GdSb(001) surface (Fm-3m, cubic), 9.2 Å thick layer | DFT-LDA | γ_surf: 0.71 J m⁻²
Ni2FeMn(100) surface (I-4m2, tetragonal), 7.1 Å thick layer | r2SCAN meta-GGA (remark: doubtful: it includes the strain energy of another functional's geometry) | γ_surf: 2.22 J m⁻²
Ga (Cmce), (010) surface, 11.6 Å film | PET-OMAD-S (machine-learned potential) | γ_surf: 0.85 J m⁻² [expt.: Ga (Cmce): mean surface energy = 0.77 J/m² (293 K)]
ThRu2B2 (Fddd), (001) surface, 10.0 Å film | r2SCAN meta-GGA | γ_surf: 2.25 J m⁻²
TiGeSi(110) surface (Fdd2, orthorhombic), 6.4 Å thick layer | r2SCAN meta-GGA | γ_surf: 1.71 J m⁻²
zinc-blende HfC (F-43m), (110) surface, 8.9 Å film | DFT (PBE) | γ_surf: 1.96 J m⁻² [expt.: HfC (phase not stated): mean surface energy = 1.825 J/m² (1773 K, multiphase equilibrium)]
monoclinic WZnO4(001) surface, 10.0 Å thick layer | DFT (PBEsol) (remark: doubtful: it includes the strain energy of another functional's geometry) | γ_surf: 1.19 J m⁻²
ZnGeN2(11-20) surface (P3m1, trigonal), 4.8 Å thick layer | DFT (PBE) (remark: doubtful: it includes the strain energy of another functional's geometry) | γ_surf: 1.21 J m⁻²